Formula  Symmetry  Case  Theory  Remark  Result
ZrAuZn4  P6/mmm  -0.8% biaxial strain in the (11-20) plane  PET-MAD-S 1.6 (machine-learned potential)  -  strain energy 1.323 meV atom⁻¹; avg. in-plane stress (+ = tension) -1.664 GPa
In$_{2}$CuAu  Amm2  -  DFT (r2SCAN)  -  mean atomic volume 19.7 Å^3/atom
Cs3KSe2  P-4m2  -  DFT (PBEsol)  -  m$_{e}$* 0.33 mₑ
ordered Sn$_{0.5}$Ge$_{0.5}$  Imm2  -  SOGGA  without LO-TO splitting  highest Γ-point phonon frequency 250 cm⁻¹
GaAl$_{2}$As$_{3}$  I$\bar{4}$m2  -2% uniaxial strain along [001]  GFN1-xTB (tight binding)  -  mean atomic volume 22.3 Å^3/atom
CrCu$_{3}$  Pm$\bar{3}$m  -  OFR2  -  electronic density of states near the Fermi level (within about 0.4 eV) 0.443 states/eV per atom; highest spin moment of any atom 3.517 μ_B
Cd$_{2}$Sn$_{2}$SSe$_{3}$  P3m1  -  SevenNet-0 (machine-learned potential)  -  mean atomic volume 32.3 Å^3/atom
Pr$_{2}$Mn$_{4}$Si$_{3}$Ge  Amm2  -  PBEsol+SOC  doubtful  electronic density of states near the Fermi level (within about 0.4 eV) 1.659 states/eV per atom; highest spin moment of any atom 1.679 μ_B
In$_{5}$AlP$_{4}$Sb$_{2}$  P3m1  -  DFT (r2SCAN)  -  a 4.272 Å; lattice constant c 21.08 Å; mass density 4.827 g/cc; mean NN distance 2.571 Å; shortest Al–neighbor distance in the first coordination shell 2.363 Å; maximum first-shell bond length around aluminum 2.546 Å
MgCd$_{4}$S$_{2}$Se$_{3}$  Imm2  -  TASK  -  calculated band gap 2.50 eV
Ba$_{2}$CaSnTe$_{4}$  P2/m  -  rSCAN  -  calculated band gap 1.78 eV
Hf$_{2}$IrAg  P4/mmm  -  LDA+SOC  -  electronic density of states near the Fermi level (within about 0.2 eV) 0.798 states/eV per atom; mean Fermi speed 3.757 10⁵ m/s
CdZn$_{5}$SSe$_{5}$  Cm  +3.6% shear strain between [001] and [010]  DFT (r2SCAN)  without LO-TO splitting  highest Γ-point phonon frequency 307 cm⁻¹
MgSnPAs  R3m  -  MACE-MPA-0 (machine-learned potential)  -  Voigt–Reuss–Hill shear modulus 13.77 GPa; polycrystalline Young's modulus (Hill) 37.63 GPa; second-order elastic constant C$_{11}$ 83.52 GPa; second-order elastic constant C$_{12}$ 46.96 GPa; second-order elastic constant C$_{13}$ 25.95 GPa; second-order elastic constant C$_{33}$ 67.25 GPa
La$_{2}$CCl$_{2}$  P$\bar{3}$m1  -  rVV10  -  mean atomic volume 26.3 Å^3/atom
TaNiAs  P6$_{3}$/mmc  -  DFT (PBEsol)  -  mass density 12.22 g/cc; mean NN distance 2.396 Å; a 3.817 Å; lattice constant c 6.775 Å; mean distance d$_{avg}$ of the 12 nearest atoms from the Ta site 2.780 Å